DFT-HSE06 run on an O vacancy near the interface of amorphous HfO2 on amorphous In2O3, 3.7 Å into the amorphous In2O3 from interface 1, at a site bonded to 3 In (remark: one site in one model; one charge is only metastable; the glass itself may hold the carrier; a lower structure may be missing; this method missed its lab check) finished: +2/+1 CTL referenced to the VBM of amorphous In2O3 = 2.46 eV, thermodynamic transition level (+2/+1), energy below the conduction band minimum of amorphous In2O3 = -0.42 eV, +2/+1 CTL referenced to the VBM of amorphous HfO2 = 2.70 eV, thermodynamic transition level (+2/+1), energy below the conduction band minimum of amorphous HfO2 = 2.86 eV, +2/0 CTL referenced to the VBM of amorphous In2O3 = 2.07 eV, thermodynamic transition level (+2/0), energy below the conduction band minimum of amorphous In2O3 = -0.03 eV